Calculations on tetragonal Pd2PtW in I4/mmm, tetragonal with MACE-MPA-0 (machine-learned potential) yield a c44 of 143.1 GPa, a polycrystalline Poisson's ratio ν (Hill average) of 0.319, an aggregate compressional wave velocity V_P of 4.883 km/s, a polycrystalline shear wave velocity of 2.517 km/s and an elastic Debye temperature θ_D of 337.9 K.
With SCAN, we obtain for C12H12S4 in P21/c (at 4 GPa) a hole conductivity effective mass (directional harmonic mean) of 0.631 m₀.
Calculations on tetragonal CuNiSn in I4mm, tetragonal (at 8 GPa) with r²SCAN yield an average volume per atom of 13.6 Å3/atom.
Calculations on monoclinic FeIr4 in C2/m, monoclinic with PET-OMat-S (machine-learned potential) yield a heat of formation of -0.05 eV/atom.
Calculations on hexagonal AuMg3Si2Y3 in P-62m, hexagonal with PET-MAD-S 1.6 (machine-learned potential) yield an average volume per atom of 21.7 Å3/atom.
With HSE06, we obtain for rhombohedral Lu6MoO12 in R-3, rhombohedral (-3% strain applied along the [0001] axis) a computed minimum direct band gap of 3.432 eV.
With HSE06, we obtain for orthorhombic ordered Ba0.25Ca0.75S in Cmmm, orthorhombic (P2/m configuration) a unit-cell parameter a of 8.354 Å, a b of 11.79 Å, a lattice parameter c of 4.161 Å, a volumetric mass density of 3.126 g cm⁻³ and an average nearest-neighbor distance of 2.896 Å.
With rMS-RPBEl, we obtain for Sn3Ge in I-42d (on the lattice of InSn3) an electronic density of states near the Fermi level (within about 0.2 eV) of 0.530 states/eV per atom.
Calculations on Ti4Co3IrBi4 in P-43m with GW (G0W0 from HSE06) yield a computed energy band gap of 1.21 eV.
Calculations on tetragonal Mn2NbTi in P4/mmm, tetragonal with MGGAC (remark: doubtful) yield a mean Fermi speed of 4.768 10⁵ m/s.
Calculations on Ni2SnSb in P-6m2 (+1.5% biaxial strain in the (11-20) plane) with LDA yield an electronic density of states near the Fermi level (within about 0.2 eV) of 0.523 states/eV per atom and a mean Fermi speed of 6.169 10⁵ m/s.
Calculations on hexagonal ordered Cs2.5K0.5Bi in P-6m2, hexagonal with LAK (remark: doubtful: it includes the strain energy of another functional's geometry) yield a heat of formation of -0.44 eV/atom.
With HSE06, we obtain for monoclinic CrO6Pd2 in C2/m, monoclinic (antiferromagnetic order between adjacent (001) planes) a magnetic moment per atom of 0.00 μB/atom.
Calculations on hexagonal GaNiSc in P-62m, hexagonal with r²SCAN yield a volumetric mass density of 6.223 g cm⁻³, an average nearest-neighbor distance of 2.561 Å, a unit-cell parameter a of 6.794 Å, a lattice parameter c of 3.471 Å and an average Ni-site bond length (9 nearest neighbors) of 2.622 Å.
Calculations on trigonal AgAuCu3In in P3m1, trigonal with PET-OMat-S (machine-learned potential) (remark: without LO-TO splitting) yield a highest phonon wavenumber at q = 0 (without LO–TO splitting) of 179 cm^-1.
With r²SCAN, we obtain for monoclinic GeO5Sc2 in C2/c, monoclinic a lowest optical phonon frequency at Γ (imaginary shown as negative) of 98.82 cm^-1, a one-third of the trace of the high-frequency dielectric tensor of 3.671 and an orientationally averaged refractive index in the long-wavelength limit of 1.916.